Calculated properties

According to r2SCAN+rVV10, K2Sc2UTe6 in C2/m, monoclinic has a conduction-band effective mass of 6.90 m0. At the r2SCAN+rVV10 level, MnSbS2Cl in Pnma, orthorhombic shows a conduction-band effective mass of 0.55 m0. According to r2SCAN+rVV10, Ta3SeI7 in P63mc has a conduction-band effective mass of 1.20 m0. According to r2SCAN+U+rVV10, PbMnI4 in C2/m, monoclinic has a conduction-band effective mass of 0.58 m0. According to r2SCAN+rVV10, Ac2CdN2Br2 in C2/m, monoclinic has a conduction-band effective mass of 0.39 m0. According to r2SCAN meta-GGA, Li4SrP2 in R-3m, rhombohedral has a conduction-band effective mass of 0.46 m0. At the r2SCAN meta-GGA level, Ca5Ga6O14 in Cmc21 shows a conduction-band effective mass of 0.40 m0. At the r2SCAN+rVV10 level, Rb4Ac3PuS8 in R-3m, rhombohedral shows a conduction-band effective mass of 13.00 m0. According to HSE06 hybrid DFT, FeV2S4 in C2/m, monoclinic has a conduction-band effective mass of 1.40 m0. According to r2SCAN+rVV10, VSe2 in R3m has a conduction-band effective mass of 1.30 m0. According to r2SCAN meta-GGA, Cu10ZnFe4Sn5S20 in I-42m, tetragonal has a conduction-band effective mass of 0.62 m0. At the r2SCAN meta-GGA level, Na3Np2TcN6 in C2/m, monoclinic shows a conduction-band effective mass of 0.31 m0. At the r2SCAN meta-GGA level, Fr2Pb2Ge2O7 in P-3m1, trigonal shows a conduction-band effective mass of 0.69 m0. According to r2SCAN+rVV10, Ba2OTe in Cmcm, orthorhombic has a conduction-band effective mass of 0.54 m0. According to r2SCAN+rVV10, CsGd2Ag3Te5 in Cmcm, orthorhombic has a conduction-band effective mass of 1.00 m0. According to r2SCAN+rVV10, NaTlCaBr4 in Imma, orthorhombic has a conduction-band effective mass of 0.82 m0. According to r2SCAN meta-GGA, Cu2ZnSiTeSe3 in Cm has a conduction-band effective mass of 0.14 m0. According to r2SCAN meta-GGA, RbNdBeF6 in P21/m has a conduction-band effective mass of 0.83 m0. At the r2SCAN+rVV10 level, BaSrMnSe3 in Pnma, orthorhombic shows a conduction-band effective mass of 0.65 m0. At the r2SCAN meta-GGA level, Rb2GeCl2F4 in C2/m, monoclinic shows a conduction-band effective mass of 0.78 m0. According to r2SCAN meta-GGA, La6CrO12 in R-3, rhombohedral has a conduction-band effective mass of 16.00 m0. According to r2SCAN+rVV10, Bi2Ge2Se5 in P-3m1, trigonal has a conduction-band effective mass of 0.21 m0. At the r2SCAN+rVV10 level, CsRb2Pb2Br7 in C2/m, monoclinic shows a conduction-band effective mass of 0.33 m0. At the r2SCAN meta-GGA level, CsPd2F5 in Imma, orthorhombic shows a conduction-band effective mass of 4.80 m0. At the r2SCAN+rVV10 level, CsRbCuAs in Ama2, orthorhombic shows a conduction-band effective mass of 0.50 m0. According to r2SCAN+rVV10, RbLiCdS2 in C2/m, monoclinic has a conduction-band effective mass of 0.30 m0. According to r2SCAN+rVV10, Tl4InI5 in I4/m has a conduction-band effective mass of 0.31 m0. At the r2SCAN meta-GGA level, Li7N2Br in Cmmm, orthorhombic shows a conduction-band effective mass of 0.38 m0. According to r2SCAN meta-GGA, CsNpTaO6 in Imma has a conduction-band effective mass of 3.70 m0. According to r2SCAN+U, CaMnO2 in P4/mmm, tetragonal has a conduction-band effective mass of 0.34 m0. At the r2SCAN meta-GGA level, K2ZrF6 in C2/c shows a conduction-band effective mass of 8.80 m0. At the r2SCAN meta-GGA level, LiAg3F4 in Pmn21, orthorhombic shows a conduction-band effective mass of 0.68 m0.